Calculated properties

| compound | symmetry | case | method | result |
|---|---|---|---|---|
| HfSnO4 | Cmmm | +1.6% biaxial strain in the (010) plane | HSE06@PBE | theoretical smallest valence-to-conduction band gap at the same k-point 3.851 eV |
| As₃In₆N₂Sb | P3m1 | -3% uniaxial strain along [11-20] | LAK | energy difference ΔE with respect to the unstrained lattice 5.437 meV/atom; σ (uniaxial, tension positive) -1.979 GPa |